Q: What does r2SCAN+SOC give for the (110) surface of NpTe in Fm-3m (4.3 Å film)?
A: The average DOS within approximately ±0.2 eV of the Fermi level is 0.813 states/eV per atom, the largest on-site spin moment is 4.264 μB and the largest absolute orbital contribution to an atom's magnetic moment is 1.528 μB.

Q: What does r2SCAN+rVV10 give for a neutral Cu interstitial in PtPbAsO6 in P312 (27-atom cell, from the pure elements)?
A: The formation enthalpy is 0.02 eV.

Q: What does HSE06 hybrid DFT give for a substitutional Sc atom (Sc<sub>Cr</sub>) (12-fold site) in δ-chromium metal (on 1 of 32 sublattice sites)?
A: The average DOS within approximately ±0.4 eV of the Fermi level is 0.553 states/eV per atom.

Q: What does HSE06 hybrid DFT give for Rb substituting for K in KH4F5 in I41/a (1 in 4)?
A: The length of lattice vector a is 6.415 angstrom, the lattice parameter c is 13.36 angstrom, the mean dopant-site bond length (CN = 8) is 2.898 angstrom and the atomic volume change ΔΩ/Ω<sub>0</sub> is 2.723 %.

Task: estimate the r2SCAN meta-GGA result for a (10-11)-oriented surface of CeLi<sub>2</sub>N<sub>2</sub> in P-3m1 (10.7 Å slab).
Answer: ionisation energy 3.31 eV

Q: What does HSE06 hybrid DFT give for a (11-20)-oriented surface of Ti<sub>4</sub>SiC<sub>2</sub>Sb in P-6m2 (7.8 Å slab)?
A: The work function φ is 3.74 eV.

Task: estimate the HSE06 hybrid DFT result for Br replacing Se (Br<sub>Se</sub>) in NbCu<sub>3</sub>SeTe<sub>3</sub> in R3m (on 1 of 4 sublattice sites).
Answer: calculated width of the largest electronic gap close to E<sub>F</sub> 1.413 eV and calculated E<sub>LUMO</sub> − E<sub>HOMO</sub> 0.000 eV

Task: estimate the r2SCAN+rVV10 result for a (100)-oriented surface of NiScC<sub>2</sub> in P4/nmm (10.0 Å slab).
Answer: work function φ 3.83 eV